Relaxed structures from a DFT study of these cases:
- C on O's site with added H near the interface of amorphous Al2O3 on amorphous InGaZnO4
- C on O's site near the interface of amorphous Al2O3 on amorphous InGaZnO4

They can include metastable forms and reference structures, such as a clean host or a free molecule. Learned potentials proposed many of the starting structures, and made any amorphous part.

A periodic cell (Al52CGa20In20O157Zn20, charge +2), relaxed in r2SCAN:
270
Lattice="11 0 0 0 11 0 0 0 25.6374" pbc="T T T"
O 7.558 9.426 0.303
O 0.208 9.997 0.256
In 2.494 3.973 0.46
Zn 6.866 0.226 0.609
Ga 8.06 3.696 0.636
Zn 3.643 0.593 0.7
In 10.811 6.107 1.136
O 6.071 3.364 1.196
O 8.832 5.322 1.177
O 1.137 7.771 1.175
In 9.401 9.098 1.202
Ga 5.47 5.247 1.347
In 3.173 7.535 1.295
O 3.602 5.438 1.495
O 3.138 2.3 1.605
O 3.291 9.79 1.555
O 9.046 2.607 1.72
Zn 10.935 2.901 1.685
O 0.44 0.979 1.781
Zn 1.446 10 1.844
O 5.554 0.39 2.081
O 0.836 4.505 2.183
Ga 5.804 2.12 2.572
O 9.666 7.501 2.616
O 8.841 10.567 2.619
O 6.328 5.618 2.994
O 4.413 7.734 2.99
Zn 8.45 5.856 3.097
Ga 10.411 0.337 3.191
Ga 2.88 2.065 3.407
In 4.375 9.93 3.39
O 0.454 9.751 3.528
Zn 8.818 2.821 3.647
O 1.255 6.759 3.689
O 7.136 1.938 3.821
O 4.631 2.709 3.886
O 2.933 0.353 4.012
Ga 1.376 4.891 3.954
Ga 10.884 7.959 3.96
Zn 5.045 4.714 4.223
O 1.639 3.005 4.317
O 9.295 4.524 4.303
O 6.187 9.463 4.271
Zn 3.057 7.11 4.378
In 6.114 7.41 4.361
In 7.626 10.929 4.427
O 10.063 1.48 4.554
O 3.227 5.175 4.62
Zn 1.732 10.168 5.015
O 7.976 6.897 5.078
O 3.16 8.869 5.115
Ga 5.696 2.333 5.552
Zn 0.079 2.871 5.637
O 6.241 4.114 5.625
O 0.803 4.854 5.836
O 10.745 8.062 5.754
O 8.938 10.134 5.821
O 6.624 0.866 6.069
In 8.314 4.974 6.053
O 5.076 6.783 6.098
In 2.731 3.985 6.371
O 4.083 2.261 6.551
Zn 0.343 6.476 6.731
In 8.789 8.221 6.721
O 1.001 10.682 6.74
In 9.947 0.474 7.042
In 3.976 8.285 6.995
Zn 2.731 0.859 7.128
O 9.679 2.603 7.109
O 1.435 2.482 7.156
Zn 5.643 5.358 7.428
O 9.478 6.243 7.425
O 4.205 10.363 7.398
O 1.867 7.58 7.571
O 7.006 8.761 7.802
Ga 0.906 9.166 7.832
In 6.386 10.807 7.824
O 7.431 4.474 7.878
O 3.962 4.47 7.987
O 10.182 8.91 8.449
O 8.377 0.387 8.481
Ga 4.341 2.694 8.53
O 6.009 1.894 8.641
In 8.019 2.575 8.573
In 0.219 3.073 8.784
O 3.277 1.157 9.107
Zn 8.577 5.538 9.077
O 4.214 8.284 9.114
O 10.866 1.003 9.249
O 5.886 6.081 9.302
O 1.946 9.698 9.338
Ga 3.857 10.173 9.304
Zn 2.255 7.538 9.58
O 9.455 3.84 9.675
In 6.32 8.115 9.681
O 5.644 10.416 9.946
Zn 1.56 0.495 9.976
O 1.661 3.896 9.997
Ga 9.994 7.952 10.063
O 8.315 7.103 10.223
O 4.498 3.382 10.38
Ga 4.676 5.25 10.379
O 0.466 6.923 10.355
In 9.318 0.226 10.461
Zn 5.954 1.422 10.583
O 7.887 1.77 10.685
O 3.167 6.353 10.79
Ga 2.83 2.975 11.175
O 9.74 9.37 11.264
O 2.069 1.366 11.581
In 1.195 5.33 11.598
In 9.132 3.061 11.723
O 3.405 9.341 11.775
O 5.396 5.896 12.046
Zn 7.48 6.369 11.982
Ga 4.21 7.484 11.972
O 5.912 8.426 11.98
O 5.135 1.224 12.285
O 10.968 3.654 12.279
Zn 5.06 10.308 12.281
O 10.05 1.014 12.425
O 8.083 4.656 12.464
O 2.79 4.161 12.557
Ga 0.847 1.241 12.918
Ga 9.792 8.925 13.064
O 8.295 7.77 13.25
Ga 2.284 9.127 13.258
Zn 4.32 4.835 13.429
O 0.534 8.28 13.373
O 3.221 7.371 13.492
O 0.567 5.613 13.623
Ga 5.925 2.005 13.703
O 7.794 2.192 13.758
Ga 6.675 8.448 13.798
O 1.468 10.747 13.817
O 5.853 3.81 14.033
Al 0.04 3.997 14.075
Al 7.703 4.082 14.086
O 6.253 10.204 14.062
O 0.75 2.362 14.334
O 9.494 9.998 14.527
Al 0.636 6.998 14.61
In 9.298 1.106 14.779
O 9.396 3.831 14.844
O 7.418 5.585 15.074
O 3.06 9.254 15.08
O 5.702 7.614 15.235
O 4.086 5.698 15.314
Al 3.599 7.524 15.305
O 5.319 1.448 15.4
O 10.183 7.273 15.558
Al 1.865 10.452 15.557
O 1.939 6.784 15.733
Al 6.178 10.925 15.676
O 3.026 3.377 15.771
Al 5.772 5.707 15.838
Al 1.357 2.5 16.048
O 0.652 4.249 15.988
Al 2.426 5.046 16.038
Al 8.64 6.508 16.009
Al 9.787 9.009 15.995
O 7.829 0.308 16.225
O 2.185 0.976 16.283
O 8.157 8.26 16.329
Al 4.556 2.762 16.392
O 0.419 9.686 16.352
O 10.483 1.879 16.508
Al 9.779 3.587 16.654
O 5.685 4.113 16.79
O 5.511 9.756 16.806
Al 6.486 8.216 16.927
O 8.042 2.847 17.21
O 8.931 5.185 17.189
O 3.92 7.672 17.269
O 6.614 6.386 17.391
Al 7.244 4.365 17.599
O 2.695 10.176 17.736
Al 7.878 1.188 17.759
O 2.501 5.215 17.812
Al 4.147 9.313 17.829
O 4.22 1.926 17.908
O 1.513 2.589 18.036
Al 2.576 1.042 18.115
Al 0.947 9.594 18.061
Al 2.698 6.881 18.313
O 10.314 3.545 18.473
O 6.45 0.58 18.628
Al 10.862 1.815 18.618
O 1.351 7.971 18.592
O 10.168 9.116 18.585
Al 1.182 4.312 18.652
O 6.729 8.503 18.706
O 0.83 0.22 18.83
O 9.288 0.875 18.776
O 0.149 5.768 18.925
Al 9.473 5.075 19.146
Al 7.198 6.798 19.147
O 7.475 4.727 19.32
O 8.936 6.83 19.337
Al 10.673 7.463 19.294
Al 5.058 1.549 19.427
O 4.52 9.348 19.628
Al 9.473 10.352 19.648
Al 6.353 9.984 19.73
O 3.22 0.907 19.912
O 3.464 6.764 19.919
O 2.009 4.238 20.31
O 5.891 2.832 20.436
O 5.974 6.401 20.383
O 0.46 1.964 20.465
O 7.959 10.21 20.462
Al 1.019 0.227 20.697
Al 4.838 7.767 20.741
O 5.483 0.363 20.828
Al 6.176 4.642 20.784
O 9.855 4.634 20.883
O 2.079 9.701 20.921
Al 3.737 10.5 20.914
Al 2.962 5.538 21.073
O 10.984 7.478 21.057
O 10.46 10.431 21.065
Al 1.413 3.022 21.448
O 6.164 8.812 21.442
Al 6.49 1.6 21.753
O 4.413 4.745 21.78
Al 0.008 5.746 21.833
Al 1.566 8.148 21.789
Al 8.883 3.652 21.927
O 8.244 2.002 22.036
O 7.415 4.678 22.115
O 1.765 6.316 22.12
O 3.671 8.026 22.132
Al 7.546 9.667 22.074
O 1.049 0.474 22.531
O 2.771 2.473 22.536
O 0.607 4.064 22.6
Al 10.595 10.338 22.84
O 3.839 10.865 22.762
O 6.892 0.085 22.978
Al 4.181 3.454 22.962
O 9.017 9.244 22.954
O 5.647 2.466 23.07
O 9.708 6.017 23.159
Al 2.499 0.874 23.334
O 0.593 8.814 23.305
Al 7.918 5.431 23.642
O 9.353 3.449 23.735
Al 9.429 7.692 23.666
Al 5.315 10.824 23.734
Al 8.69 1.695 23.811
Al 4.016 8.054 23.809
O 7.683 7.183 24
O 10.013 0.563 24.145
Al 0.044 3.914 24.229
O 5.371 9.119 24.28
O 4.727 6.521 24.628
O 4.165 3.601 24.734
O 7.056 4.407 24.812
Al 5.848 2.74 24.897
O 2.683 8.179 24.884
O 2.147 0.621 25.006
Al 6.701 8.215 25.049
O 5.184 0.903 25.123
Al 0.9 8.478 25.092
O 7.553 1.878 25.176
O 0.886 5.149 25.179
O 10.148 7.739 25.276
O 0.454 2.611 25.35
Al 0.411 0.796 25.487
C 5.605 6.624 25.555

A periodic cell (Al52CGa20In20O157Zn20, charge +2), relaxed in r2SCAN:
270
Lattice="11 0 0 0 11 0 0 0 25.6374" pbc="T T T"
O 0.219 9.934 0.219
Ga 8.365 3.659 0.272
O 7.548 9.45 0.383
In 2.538 3.947 0.462
Zn 6.902 0.266 0.696
Zn 3.633 0.558 0.714
O 8.876 5.307 1.032
In 10.868 6.09 1.114
O 1.22 7.745 1.135
O 5.878 3.265 1.192
Ga 5.619 5.143 1.236
In 9.433 9.067 1.173
O 3.747 5.503 1.306
In 3.291 7.585 1.27
O 3.102 2.261 1.626
O 9.147 2.634 1.598
O 3.302 9.779 1.596
Zn 0.048 2.844 1.694
O 0.459 0.909 1.754
Zn 1.435 9.903 1.825
O 5.547 0.35 2.13
O 0.914 4.488 2.16
Ga 5.789 2.094 2.591
O 9.68 7.453 2.573
O 8.848 10.537 2.599
O 6.376 5.607 2.906
Zn 8.449 5.765 2.944
O 4.438 7.73 3.037
Ga 10.417 0.304 3.169
Ga 2.885 2.037 3.433
Zn 8.843 2.831 3.508
O 0.443 9.708 3.514
In 4.378 9.928 3.452
O 1.248 6.738 3.679
O 7.177 1.939 3.773
O 4.631 2.69 3.914
Ga 1.375 4.875 3.955
Ga 10.861 7.917 3.953
O 2.929 0.341 4.074
Zn 5.068 4.716 4.149
O 9.292 4.532 4.227
O 1.634 2.99 4.317
O 6.199 9.476 4.335
Zn 3.054 7.096 4.376
In 6.147 7.412 4.353
In 7.651 10.949 4.429
O 10.063 1.499 4.479
O 3.243 5.154 4.573
Zn 1.696 10.127 5.014
O 7.989 6.921 5.093
O 3.14 8.849 5.128
Ga 5.706 2.359 5.562
Zn 0.089 2.818 5.628
O 6.251 4.141 5.575
O 10.753 8.054 5.745
O 0.815 4.846 5.833
O 8.958 10.147 5.828
In 8.331 4.986 5.995
O 6.662 0.91 6.072
O 5.081 6.778 6.079
In 2.746 3.985 6.358
O 4.099 2.266 6.56
Zn 0.355 6.472 6.729
In 8.796 8.222 6.714
O 1.013 10.672 6.75
In 3.995 8.277 6.99
In 9.964 0.441 7.098
Zn 2.748 0.852 7.111
O 9.705 2.569 7.106
O 1.455 2.477 7.151
Zn 5.661 5.358 7.402
O 9.491 6.237 7.406
O 4.226 10.36 7.386
O 1.877 7.57 7.577
O 7.452 4.466 7.826
O 7.017 8.768 7.797
Ga 0.927 9.157 7.843
In 6.397 10.814 7.809
O 3.977 4.478 7.974
O 8.376 0.38 8.505
Ga 4.348 2.698 8.528
O 10.197 8.913 8.45
O 6.02 1.901 8.64
In 8.032 2.577 8.557
In 0.233 3.072 8.773
Zn 8.575 5.541 9.045
O 3.289 1.154 9.098
O 4.231 8.283 9.107
O 10.875 1 9.259
O 5.915 6.076 9.285
O 1.967 9.697 9.343
Ga 3.875 10.175 9.293
Zn 2.272 7.533 9.582
O 9.463 3.846 9.659
In 6.337 8.117 9.674
O 5.656 10.419 9.941
Zn 1.579 0.498 9.973
O 1.661 3.906 9.998
Ga 10.006 7.958 10.069
O 8.331 7.103 10.213
O 4.502 3.392 10.372
Ga 4.697 5.257 10.367
O 0.481 6.934 10.369
In 9.322 0.234 10.483
Zn 5.97 1.422 10.574
O 7.899 1.786 10.686
O 3.187 6.354 10.789
Ga 2.837 2.99 11.172
O 9.756 9.374 11.275
O 2.079 1.38 11.575
In 1.202 5.338 11.61
In 9.146 3.079 11.712
O 3.422 9.338 11.777
O 5.416 5.898 12.036
Zn 7.501 6.379 11.978
Ga 4.229 7.486 11.97
O 5.931 8.428 11.974
O 5.148 1.231 12.275
O 10.982 3.656 12.29
Zn 5.074 10.313 12.273
O 10.062 1.021 12.431
O 8.11 4.671 12.471
O 2.799 4.17 12.56
Ga 0.861 1.252 12.915
Ga 9.81 8.934 13.079
O 8.314 7.779 13.25
Ga 2.298 9.121 13.257
Zn 4.333 4.847 13.425
O 0.549 8.28 13.39
O 3.238 7.366 13.491
O 0.572 5.616 13.64
Ga 5.941 2.019 13.688
O 7.808 2.202 13.752
Ga 6.694 8.457 13.793
O 1.493 10.754 13.802
O 5.869 3.823 14.028
Al 0.048 3.997 14.089
Al 7.722 4.092 14.088
O 6.268 10.212 14.052
O 0.753 2.357 14.345
O 9.515 10.006 14.545
Al 0.644 7.001 14.631
In 9.314 1.117 14.778
O 9.407 3.822 14.86
O 7.441 5.598 15.071
O 3.076 9.255 15.078
O 5.713 7.625 15.228
O 4.103 5.703 15.32
Al 3.616 7.527 15.304
O 5.332 1.46 15.382
Al 1.886 10.464 15.539
O 10.2 7.28 15.591
O 1.958 6.784 15.743
Al 6.19 10.939 15.662
O 3.038 3.381 15.768
Al 5.794 5.723 15.83
O 0.663 4.247 16.001
Al 2.439 5.045 16.047
Al 8.649 6.519 16.031
Al 9.809 9.022 16.026
Al 1.369 2.498 16.059
O 7.836 0.323 16.219
O 2.211 0.979 16.283
O 8.168 8.278 16.325
O 0.453 9.699 16.34
Al 4.58 2.778 16.376
O 10.495 1.877 16.525
Al 9.792 3.588 16.674
O 5.709 4.13 16.779
O 5.523 9.772 16.797
Al 6.5 8.237 16.919
O 8.055 2.848 17.235
O 8.937 5.182 17.199
O 3.942 7.677 17.281
O 6.634 6.411 17.377
Al 7.259 4.37 17.599
Al 7.896 1.185 17.76
O 2.504 5.205 17.825
Al 4.173 9.321 17.833
O 2.727 10.188 17.752
O 4.262 1.951 17.895
O 1.528 2.58 18.043
Al 0.979 9.599 18.046
Al 2.618 1.055 18.114
Al 2.705 6.877 18.304
O 10.326 3.539 18.495
O 1.356 7.964 18.549
O 10.173 9.111 18.533
O 6.469 0.582 18.635
Al 10.87 1.799 18.629
Al 1.176 4.3 18.663
O 6.735 8.527 18.704
O 0.838 0.199 18.844
O 9.296 0.848 18.778
O 0.149 5.754 18.952
Al 7.206 6.818 19.13
Al 9.463 5.066 19.192
O 7.454 4.764 19.319
O 8.943 6.848 19.317
Al 10.689 7.461 19.264
Al 5.085 1.559 19.429
O 4.552 9.369 19.643
Al 9.485 10.318 19.635
Al 6.379 10.013 19.738
O 3.315 0.933 19.882
O 3.438 6.758 19.927
O 1.962 4.214 20.344
O 5.942 6.424 20.338
O 5.915 2.865 20.431
O 0.453 1.917 20.452
O 7.983 10.175 20.475
Al 0.975 0.189 20.717
Al 6.166 4.668 20.732
Al 4.832 7.79 20.712
O 5.566 0.392 20.864
O 9.751 4.71 20.926
O 2.106 9.729 20.897
Al 3.758 10.535 20.905
O 0.053 7.508 21.01
Al 2.944 5.511 21.073
O 10.437 10.363 21.086
Al 1.321 2.995 21.469
O 6.174 8.79 21.5
Al 6.59 1.704 21.738
O 4.399 4.712 21.788
Al 0.003 5.793 21.789
Al 1.617 8.146 21.773
O 1.762 6.274 22.137
O 3.654 8.037 22.091
Al 7.59 9.631 22.093
O 8.235 2.354 22.204
O 7.2 4.886 22.233
Al 8.886 4.138 22.358
O 1.014 0.445 22.538
O 2.696 2.446 22.531
O 0.427 3.974 22.606
O 3.858 10.884 22.737
Al 4.139 3.369 22.925
Al 10.603 10.238 22.867
O 7.061 0.143 22.983
O 9.013 9.064 22.995
O 5.569 2.32 23.081
O 9.729 5.931 23.09
Al 2.474 0.827 23.325
O 0.735 8.832 23.29
Al 6.741 5.602 23.746
Al 4.077 8.129 23.737
Al 5.381 10.981 23.656
Al 8.647 1.629 23.812
Al 9.263 7.466 23.755
O 9.997 0.514 24.143
O 9.341 3.46 24.159
O 7.518 7.145 24.214
O 5.386 9.233 24.221
Al 0.104 3.885 24.3
O 5.069 6.465 24.312
O 4.117 3.567 24.686
O 6.826 4.29 24.862
O 2.783 8.093 24.854
O 2.171 0.509 24.993
Al 5.777 2.675 24.982
Al 0.955 8.418 25.044
O 5.181 0.877 25.163
O 7.531 1.843 25.202
O 0.967 5.138 25.175
O 10.18 7.676 25.245
Al 6.573 8.359 25.157
O 0.614 2.564 25.35
Al 0.44 0.744 25.475
C 5.498 6.667 25.574

A periodic cell (Al52CGa20In20O157Zn20, charge +3, net moment 1 μB), relaxed in r2SCAN:
270
Lattice="11 0 0 0 11 0 0 0 25.6374" pbc="T T T"
O 7.623 9.372 0.329
O 0.229 9.934 0.298
Ga 8.351 3.53 0.373
In 2.577 3.963 0.5
Zn 3.609 0.525 0.691
Zn 7.214 0.151 1.098
Ga 5.684 5.04 1.105
O 8.968 5.192 1.093
In 10.892 6.026 1.054
O 1.192 7.65 1.113
O 5.858 3.146 1.19
In 9.479 8.989 1.214
O 3.84 5.484 1.284
In 3.221 7.546 1.338
O 3.058 2.226 1.615
O 3.269 9.752 1.606
O 9.051 2.518 1.739
O 0.407 0.909 1.818
Zn 10.966 2.854 1.77
Zn 1.456 10.104 1.925
O 5.544 0.266 2.118
O 0.953 4.471 2.123
O 8.708 10.576 2.502
Ga 5.683 2.014 2.594
O 9.67 7.404 2.591
O 6.397 5.574 2.776
Zn 8.455 5.735 2.953
O 4.43 7.709 3.052
Ga 10.291 0.312 3.174
Ga 2.793 2.018 3.425
O 0.317 9.702 3.495
In 4.331 9.901 3.474
Zn 8.723 2.817 3.629
O 1.28 6.732 3.675
O 7.061 1.895 3.81
O 4.546 2.65 3.905
Ga 1.372 4.867 3.947
O 2.805 0.293 3.991
Zn 5.061 4.688 4.031
Ga 10.862 7.874 3.953
O 1.503 2.963 4.259
O 9.292 4.505 4.26
In 6.131 7.398 4.349
O 6.152 9.472 4.378
O 9.94 1.442 4.537
O 3.24 5.095 4.545
Zn 3.077 7.054 4.451
In 7.59 10.947 4.531
Zn 1.605 10.089 5.018
O 7.961 6.905 5.083
O 3.091 8.851 5.125
O 6.223 4.159 5.503
Ga 5.678 2.374 5.553
Zn 0.045 2.831 5.636
O 10.734 8.032 5.739
O 0.827 4.859 5.831
O 8.945 10.121 5.838
In 8.306 4.984 6.008
O 6.654 0.955 6.144
O 5.01 6.786 6.054
In 2.738 3.993 6.375
O 4.08 2.272 6.56
In 8.782 8.21 6.735
Zn 0.342 6.471 6.75
O 0.981 10.669 6.76
In 3.975 8.308 6.999
In 9.939 0.447 7.104
Zn 2.72 0.858 7.133
O 1.432 2.485 7.144
O 9.683 2.582 7.11
Zn 5.627 5.379 7.388
O 9.465 6.23 7.41
O 4.2 10.375 7.406
O 1.858 7.584 7.586
O 7.403 4.456 7.809
O 6.99 8.769 7.794
Ga 0.907 9.168 7.878
In 6.369 10.821 7.855
O 3.967 4.483 7.982
O 8.361 0.38 8.515
Ga 4.332 2.702 8.542
O 10.174 8.91 8.467
In 8.009 2.577 8.564
O 5.999 1.908 8.674
In 0.21 3.089 8.777
Zn 8.52 5.545 9.048
O 3.271 1.165 9.101
O 4.218 8.287 9.11
O 10.851 1.016 9.262
O 5.912 6.084 9.273
Ga 3.852 10.172 9.332
O 1.946 9.711 9.366
Zn 2.264 7.526 9.584
O 9.431 3.86 9.656
In 6.327 8.123 9.682
Zn 1.559 0.522 9.971
O 1.636 3.941 9.991
O 5.643 10.419 9.96
Ga 9.989 7.97 10.101
O 8.315 7.111 10.222
O 4.482 3.407 10.382
Ga 4.696 5.268 10.363
O 0.471 6.953 10.38
In 9.307 0.238 10.498
Zn 5.955 1.444 10.601
O 7.889 1.795 10.696
O 3.186 6.359 10.791
Ga 2.81 3.029 11.17
O 9.732 9.383 11.309
O 2.064 1.416 11.561
In 1.183 5.365 11.622
In 9.136 3.096 11.714
O 3.441 9.343 11.753
O 5.414 5.9 12.034
Zn 7.502 6.398 11.994
Ga 4.238 7.488 11.969
O 5.947 8.425 11.99
O 5.14 1.234 12.294
O 10.98 3.657 12.295
Zn 5.09 10.314 12.285
O 10.046 1.029 12.443
O 8.106 4.686 12.482
O 2.771 4.191 12.575
Ga 0.847 1.287 12.896
Ga 9.811 8.962 13.128
Ga 2.305 9.13 13.227
O 8.33 7.779 13.292
Zn 4.322 4.854 13.423
O 0.556 8.306 13.396
O 3.235 7.378 13.483
O 0.525 5.649 13.642
Ga 5.937 2.031 13.697
O 1.52 10.782 13.745
O 7.803 2.218 13.763
Ga 6.706 8.464 13.812
O 5.859 3.837 14.04
Al 0.045 4.014 14.091
Al 7.716 4.1 14.096
O 6.28 10.219 14.059
O 0.722 2.354 14.355
Al 0.647 7.032 14.64
O 9.521 10.018 14.608
In 9.32 1.128 14.774
O 9.404 3.836 14.865
O 7.442 5.605 15.088
O 3.104 9.284 15.054
O 5.712 7.63 15.238
O 4.098 5.719 15.321
Al 3.62 7.547 15.294
O 5.328 1.467 15.389
Al 1.914 10.509 15.465
O 10.231 7.32 15.64
O 1.967 6.803 15.745
Al 6.195 10.95 15.664
O 3.042 3.401 15.764
Al 5.787 5.729 15.828
O 0.668 4.265 15.981
Al 8.671 6.548 15.996
Al 1.383 2.518 16.052
Al 2.44 5.063 16.052
Al 9.829 9.057 16.132
O 7.83 0.365 16.227
O 2.232 0.996 16.268
O 8.16 8.278 16.329
O 0.52 9.727 16.285
Al 4.587 2.799 16.368
O 10.503 1.9 16.551
Al 9.801 3.619 16.663
O 5.71 4.143 16.781
O 5.548 9.783 16.811
Al 6.498 8.228 16.922
O 8.964 5.229 17.197
O 8.063 2.901 17.252
O 3.948 7.696 17.29
O 6.617 6.402 17.403
Al 7.256 4.427 17.599
Al 7.883 1.236 17.754
O 2.487 5.218 17.841
Al 4.202 9.332 17.846
O 2.785 10.238 17.781
O 4.272 1.991 17.901
O 1.548 2.599 18.03
Al 1.052 9.648 17.968
Al 2.645 1.089 18.098
Al 2.711 6.892 18.302
O 10.132 9.16 18.356
O 10.361 3.587 18.473
O 1.362 8.008 18.491
O 6.461 0.619 18.649
Al 10.871 1.813 18.559
Al 1.181 4.3 18.701
O 6.715 8.524 18.715
O 0.839 0.208 18.791
O 9.281 0.885 18.769
O 0.186 5.809 19.025
Al 9.476 5.106 19.133
Al 7.213 6.825 19.146
Al 10.691 7.537 19.143
O 7.503 4.807 19.326
O 8.966 6.896 19.302
Al 5.087 1.609 19.434
Al 9.48 10.333 19.569
O 4.566 9.393 19.668
Al 6.37 10.046 19.699
O 3.335 0.972 19.903
O 3.447 6.754 19.933
O 0.439 1.917 20.383
O 5.954 2.914 20.428
O 1.921 4.174 20.401
O 6.007 6.441 20.427
O 7.979 10.141 20.435
Al 0.986 0.208 20.649
Al 4.829 7.776 20.749
Al 6.294 4.702 20.835
O 5.594 0.432 20.908
O 9.833 4.708 20.86
O 0.029 7.726 20.89
O 2.119 9.763 20.875
Al 3.767 10.561 20.914
O 10.444 10.395 21.011
Al 2.913 5.494 21.072
Al 1.252 2.939 21.499
Al 10.85 6.051 21.547
O 6.112 8.812 21.561
Al 6.556 1.784 21.716
Al 1.612 8.189 21.729
O 4.382 4.742 21.804
O 1.612 6.264 22.02
Al 7.568 9.603 22.039
O 3.572 8.031 22.097
O 8.309 2.086 22.232
Al 9.172 3.701 22.156
O 7.473 4.631 22.229
O 1.029 0.474 22.485
O 2.666 2.523 22.601
O 0.004 3.446 22.645
Al 10.63 10.273 22.788
O 3.839 10.87 22.777
O 9.02 9.161 22.924
Al 4.156 3.433 22.965
O 9.762 6.152 22.959
O 7.058 0.035 23.102
O 5.618 2.391 23.098
Al 2.455 0.875 23.342
O 0.686 8.831 23.28
Al 9.401 7.647 23.699
Al 3.984 8.245 23.736
Al 5.355 10.91 23.729
Al 8.388 1.131 23.779
Al 7.891 5.309 23.816
O 9.952 0.396 24.129
O 9.152 4 24.215
O 7.699 7.085 24.169
Al 10.965 3.845 24.333
O 4.759 6.546 24.341
O 5.402 9.174 24.259
O 4.141 3.573 24.727
O 2.751 8.232 24.906
O 2.068 0.622 25.006
Al 5.749 2.613 25.011
Al 6.722 8.282 25.016
O 5.102 0.889 25.137
O 6.817 4.474 25.08
O 1.017 5.019 25.09
Al 0.953 8.46 25.08
O 7.558 1.828 25.194
O 10.212 7.69 25.246
C 5.467 6.64 25.322
O 0.188 2.512 25.42
Al 0.329 0.734 25.498
